otherwise H-terminated Si(001)-(2×1), reaction Si4H10(g) → Si2H5* + Si2H5* (dissociative adsorption) at the two atoms of one dimer (bare Si and bare Si), surface supercell of 2.36 nm²
functional: rev-vdW-DF2//r2SCAN+rVV10
remark: not checked against measurements
adsorption energy before reaction, E(adsorbed) − E(separated): -0.75 eV
energy of reaction, from isolated reactants to product: -2.66 eV